Calculated properties

Task: estimate the r2SCAN result for In6WO12 (R-3).
Answer: lattice constant a 9.518 Å, lattice constant c 8.950 Å, density 7.554 g/cm³, mean distance to the nearest neighbour 2.020 Å, shortest distance from In to its first shell of neighbours 2.074 Å and longest distance from In to its first shell of neighbours 2.292 Å
When it is measured, a = 9.48, c = 8.941 Å (rhombohedral, powder, X-ray diffraction).

Task: estimate the r2SCAN result for titanium rhodium germanide (TiRh$_{2}$Ge$_{2}$) (I4/mmm, No. 139).
Answer: lattice constant a 3.947 Å, lattice constant c 10.19 Å, density 8.344 g/cm³, mean distance to the nearest neighbour 2.510 Å, shortest distance from Ti to its first shell of neighbours 3.029 Å and longest distance from Ti to its first shell of neighbours 3.223 Å

Q: What does r2SCAN give for intermetallic PdAu$_{2}$Zn$_{2}$ (R$\bar{3}$m, No. 166)?
A: The lattice constant a is 4.309 Å, the lattice constant c is 14.42 Å, the density is 13.56 g/cm³, the mean distance to the nearest neighbour is 2.626 Å, the shortest distance from Au to its first shell of neighbours is 2.618 Å and the longest distance from Au to its first shell of neighbours is 3.283 Å.

Task: estimate the r2SCAN result for In$_{4}$Al$_{4}$NAs$_{7}$ (R3m, No. 160).
Answer: lattice constant a 4.071 Å, lattice constant c 79.69 Å, density 4.814 g/cm³ and mean distance to the nearest neighbour 2.409 Å